First-principles data

N dangling bond (backed by two Si) near the interface of Si3N4 on the polar faces of Al0.25Ga0.75N, 2.4 Å into the amorphous Si3N4 from interface 2, the N face, (000-1), of Al0.25Ga0.75N against Si3N4, total charge 0, reaction: N-H + H′2 → N-H′ + HH′ / r2SCAN (remark: one path at one site in one model; an end point may not be fully relaxed; the path dips below its end; not checked against measurements) / reaction energy ΔEr (EFS − EIS) 0.00 eV